DFT results

Formula, Space group, System, Functional, Remark, Formation energy [eV]
Ag3As2O8, P-1, "neutral Ag vacancy (5-fold site), 26-atom cell, from the pure elements", r2SCAN+SOC, doubtful: it includes the strain energy of another functional's geometry, 1.88
InGa5AlSb7, "Cm, #8", "neutral Ga vacancy (site 5 of 5), 28-atom cell, chemical potentials of the pure elements", PBEsol, doubtful, 2.03